Calculated properties

PET-OMAD-S (machine-learned potential) gives BaCaMgAu2 in I-4m2 a K0 of 42 GPa.
PBEsol predicts that In4Ga2P3Sb3 in Pmm2 has a K0 of 56 GPa.
WC gives NaAg2InCl6 in R3 a K0 of 37 GPa.
r2SCAN+rVV10 gives Pt3S2Se4 in P3m1 a K0 of 46 GPa.
optB88-vdW gives ordered K0.75Na0.25Cl in Cmmm a K0 of 23 GPa.
PBEsol predicts that Nb2CuGe in P4/mmm has a K0 of 182 GPa.
PBEsol predicts that In4C3 in R-3m has a K0 of 107 GPa.
Experiment gives LaSe (Fm-3m) a bulk modulus of 74 GPa. r2SCAN predicts that NaCl-type lanthanum monoselenide has a K0 of 73 GPa.